crystal	system	method	remark	result
amorphous InGaZnO4 (a-InGaZnO4)	O atom (bonded to 2 In and 2 Ga; 3.98 Å from the defect) at interstitial H (charge -1; as H on metal; nearest metals Ga at 1.6 Å, In at 2.1 Å, In at 2.7 Å, Zn at 3.3 Å and In at 3.4 Å)	LAK on r2SCAN geometries	such values missed their lab check; a learned potential made the glass; usually not the lowest form at this charge	quadrupole coupling C_Q of ¹⁷O 2.29 MHz
hydroxylated α-cristobalite SiO2(101) (single silanols, 4.9 OH/nm²)	O atom (in C8H21HfO4; bonded to C and Hf; one of 3 alike) of reacted Hf(OEt)4 (turned into C8H21HfO4 (with H from the slab, on O)), surface coverage 0.61 nm⁻²	HSE06 ΔSCF on r2SCAN+rVV10 geometries	not checked against measurements; other products may be lower	core-level O 1s binding-energy shift (relative to O bonded to C and Hf in gaseous Hf(OEt)4) -0.48 eV